tetragonal NbPd(101) surface [P4/mmm] (6.9 Å thick film) was studied in SCAN+rVV10 (remark: doubtful), where its N(E) within ~0.2 eV of EF equals 0.992 states/eV per atom.

hexagonal RbCaCO3F(11-20) surface [P-6m2] (5.1 Å thick film) was studied in r2SCAN+D3(BJ)-ATM, where its surface energy equals 0.53 J m⁻².